## Ba2CaSeO6 (Fm-3m)
PBEsol results
volume: 13.6 Å³/atom

## Ru2SrGeAs (I4mm, tetragonal)
r2SCAN results
volume: 19.2 Å³/atom

## Y6AsSb5 (C2/m, monoclinic)
MACE-MPA-0 (machine-learned potential) results
volume: 29.2 Å³/atom

## Bi2SbAu3F18 (Immm, orthorhombic)
PBEsol results
volume: 20.6 Å³/atom

## Bi3Sc6Te2S (C2/m, monoclinic)
PBEsol results
volume: 23.9 Å³/atom

## Hf3Ba2O8 (C2/m, monoclinic)
r2SCAN results
volume: 16.3 Å³/atom

## TiWNb2O8 (Cmmm, orthorhombic)
PET-OMAD-S (machine-learned potential) results
volume: 11.2 Å³/atom

## Ge5Si (P21/m)
r2SCAN+SOC results
volume: 22.3 Å³/atom